At the PBE+D3 level, SnGe₃Si₂N₈ (Pm) (applied [001]–[010] shear of +1.5%) (remark: doubtful) shows a harmonic average of the effective mass of holes over crystal directions of 1.483 m0.

At the LDA level, a freestanding sheet of GeS (uniaxial strain of +1.6% in the sheet plane, transverse to the shortest primitive vector, no Poisson relaxation) shows a harmonic average of the effective mass of holes over crystal directions of 0.214 m0.

According to PBEsol, InGa2Al3P6 (Pm) (+1.5% biaxial strain in the (010) plane) has a harmonic average of the effective mass of holes over crystal directions of 0.302 m0, an energy relative to the unstrained structure of 4.815 meV per atom and an avg. in-plane stress (+ = tension) of 2.479 GPa.

At the PBE level, CsRbO (F-43m) (-1% biaxial strain in the (001) plane) (remark: doubtful) shows a harmonic average of the effective mass of holes over crystal directions of 2.314 m0.

According to PBE, NaLiSb2F12 (R-3m) (remark: doubtful) has a harmonic average of the effective mass of holes over crystal directions of 4.505 m0.

According to LDA, a freestanding sheet of InI (uniaxial strain of +1% in the sheet plane, transverse to the shortest primitive vector, no Poisson relaxation) (remark: doubtful) has a harmonic average of the effective mass of holes over crystal directions of 0.224 m0.

At the LDA level, Ga₃AlN₄ (Amm2) shows a harmonic average of the effective mass of holes over crystal directions of 0.444 m0.

According to LAK, ferroelectric orthorhombic ZrO₂ (+2% isotropic strain within the (001) plane) has a harmonic average of the effective mass of holes over crystal directions of 2.106 m0, an energy relative to the unstrained structure of 9.129 meV per atom and an avg. in-plane stress (+ = tension) of 6.190 GPa.